Computed values

According to rev-vdW-DF2, C* on Mo(110) with 6.2 pre-adsorbed Br* per nm² (1.12 nm² cell) has a net atoms-in-molecules (AIM) charge of the adsorbate of -1.31 e, a change in work function due to adsorption of 0.01 eV and a highest harmonic vibrational frequency of the adsorbate of 772 cm^-1.
According to rev-vdW-DF2, SiH3CH3 adsorbed on the silicon-terminated (112) face of tetragonal MoSi2 already covered with 12.1 oxygen atoms per square nanometer (1.24 nm² cell) (remark: the surface itself rearranges; the layer has a lower arrangement that the search missed; may include a further rebuilding of the surface) has a net atoms-in-molecules (AIM) charge of the adsorbate of 0.07 e, a change in work function due to adsorption of -0.83 eV and a highest harmonic vibrational frequency of the adsorbate of 3040 cm^-1.